Calculated properties

a Si dangling bond (backed by three C) near the interface of SiO2 on the polar faces of 4H-SiC, 0.8 Å into the 4H-SiC from interface 1, the Si face, (0001), of 4H-SiC against SiO2, total charge 0, reaction: Si• + NH3 → Si-NH2 + H | LC-ωPBE (remark: one path at one site in one model; an end point may not be fully relaxed; the path dips below its start; not checked against measurements) | formation energy of the initial state from the neutral dangling bond and gas-phase NH<sub>3</sub>: 0.37 eV
Ti(N(CH3)2)3Cp adsorbed on Si-terminated C54-TiSi2(111) | optB88-vdW//rev-vdW-DF2 (remark: the same calculation in rev-vdW-DF2 missed its lab check on binding energies) | adsorption free energy in the harmonic approximation at 200 °C and 10 Pa: 0.29 eV | adsorption free energy in the harmonic approximation at 300 °C and 10 Pa: 0.61 eV | adsorption free energy in the harmonic approximation at 400 °C and 10 Pa: 0.94 eV
SiO<sub>2</sub> on (111) silicon, Si atom (bonded to 4 Si at 2.34 to 2.35 Å; 2.6 Å from the defect's centre; 1.3 Å into the Si from the interface) at interstitial H (charge -1; 3.0 Å into the Si from the interface) in a stack | PBEsol ΔSCF on HSE06 geometries (remark: atoms' shifts narrowly missed their lab check; one small model of the interface; the frozen core made Si's shifts 12% too large in test molecules) | Si 2p core-level binding-energy shift ΔE<sub>B</sub> from the average peak position inside the pristine silicon: -0.63 eV | Si 2p binding energy shift due to initial-state effects, relative to the line averaged over the silicon interior before the defect is introduced: -0.70 eV | ΔBE(Si 2p), final-state term, w.r.t. mean line inside defect-free Si: 0.07 eV
α-cristobalite SiO2(101) with 4.9 NH2 per nm², band of the symmetric N-H stretch of NH2 bonded to Si (4 modes per cell) at the reacting site after the step N-H* + HfCl4 → N-HfCl3* + HCl, 1.6 nm² cell | rev-vdW-DF2 (remark: such values missed their lab check in r2SCAN+rVV10; one of several forms of this termination; the product may have lower forms) | harmonic freq. (intensity-weighted avg.): 3356 cm⁻¹